DFT results

formula, space group, system, theory, remark, result
Pb3As2O8, C2, -, mBJ, doubtful, harmonic average of the effective mass of holes over crystal directions 2.598 mₑ
Tl2TeCl6, Fm-3m, -, DFT (LDA), -, harmonic average of the effective mass of holes over crystal directions 5.334 mₑ
LuOBiS2, P4/nmm, -, PBE+D3(BJ)-ATM, -, harmonic average of the effective mass of holes over crystal directions 0.205 mₑ
HfZrTi2O8, Pmm2, shear strain of +4.5% between the [001] and [010] directions, r²SCAN+D3(BJ)-ATM, -, harmonic average of the effective mass of holes over crystal directions 1.832 mₑ; strain energy 2.427 meV per atom; shear stress component 1.401 GPa
CsScCl4, P42/nmc, +2% (001) biaxial strain, rev-vdW-DF2, -, harmonic average of the effective mass of holes over crystal directions 2.130 mₑ
Ba2PbHf3O9, P4/mmm, "+1.5% equibiaxial strain in (110), other strain components zero", DFT-PBE, doubtful, harmonic average of the effective mass of holes over crystal directions 1.671 mₑ
InGaO3, R32, -1% (11-20) biaxial strain, DFT-PBE, doubtful, harmonic average of the effective mass of holes over crystal directions 2.422 mₑ
ScGe2SbTe5, P3m1, shear strain of +2.25% between the [11-20] and [0001] directions, DFT (LDA), -, harmonic average of the effective mass of holes over crystal directions 0.111 mₑ